Calculated properties

* L11 PtCu, (0001) surface plane: RPBE (remark: on the Cu side of (0001), next to Cu) activation barrier E_a for O2(ads) dissociation calculated with the RPBE functional 0.17 eV, DFT-RPBE transition state energy for dissociative chemisorption of O2 -0.445 eV, E_ads(dissociated O2, adjacent fragments, RPBE) -2.09 eV
* Rh-In-Ga compound Rh4In3Ga (space group P4/mmm), (104) surface plane: RPBE (remark: on (104), next to In and Rh) activation barrier E_a for O2(ads) dissociation calculated with the RPBE functional 0.06 eV, E_ads(dissociated O2, adjacent fragments, RPBE) -2.92 eV
* palladium boride (Pd13B2) (space group P-1), (103) surface plane: RPBE (remark: on (103), next to Pd) activation barrier E_a for O2(ads) dissociation calculated with the RPBE functional 0.218 eV, E_ads(dissociated O2, adjacent fragments, RPBE) -1.37 eV
* Mn-Pd compound MnPd7 (space group Fm-3m), (111) surface plane: RPBE (remark: on the MnPd3 side of (111), next to Mn and Pd) activation barrier E_a for O2(ads) dissociation calculated with the RPBE functional 0.34 eV, E_ads(dissociated O2, adjacent fragments, RPBE) -1.49 eV
* Nd-Ag-Zn compound NdAg6Zn6 (space group Immm), (011) surface plane: RPBE (remark: on the Ag side of (011), next to Ag, Nd and Zn) activation barrier E_a for O2(ads) dissociation calculated with the RPBE functional 0.01 eV, E_ads(dissociated O2, adjacent fragments, RPBE) -3.63 eV
* Mn-Ir compound MnIr2 (space group Cmmm), (311) surface plane: RPBE (remark: on (311), next to Ir and Mn) activation barrier E_a for O2(ads) dissociation calculated with the RPBE functional 0.21 eV, E_ads(dissociated O2, adjacent fragments, RPBE) -3.16 eV
* platinum germanide (Pt2Ge3) (space group Pnma), (410) surface plane: RPBE (remark: on (410), next to Ge) activation barrier E_a for O2(ads) dissociation calculated with the RPBE functional 0.06 eV